Within PBEsol on HSE06 geometries, Mn substituting for Ga (MnGa) in monoclinic indium gallium zinc oxide (InGaZnO4) (#10) (row-ordered Ga/Zn, charge state 0, S = 2, approximately Cs symmetry) is found to have a spin population summed over all Ga atoms of 0.03 electrons, a spin population summed over all In atoms of 0.01 electrons, a spin population summed over all Mn atoms of 3.60 electrons, a spin population summed over all O atoms of 0.33 electrons and a spin population summed over all Zn atoms of 0.04 electrons.
Within r2SCAN+rVV10, a loss peak (mostly the O-H stretch of weakly hydrogen-bonded OH bonded to Si; the higher in wavenumber of 2 such) in the infrared difference spectrum (after less before, reacting groups only, field normal to the surface, 20 cm-1 line width) of the step O-H* + O-HfCl3* → (O)2HfCl2* + HCl (earlier: HfCl4 binds at O-H and loses Cl as HCl) on OH-terminated amorphous SiO2 (4.1 OH nm⁻²) (slab model with a cell area of 1.5 nm²) (remark: such values missed their lab check in r2SCAN+rVV10; one small patch, and a learned potential made the glass; the product may have lower forms) is found to have a ν̃_harm of 3750 cm^-1.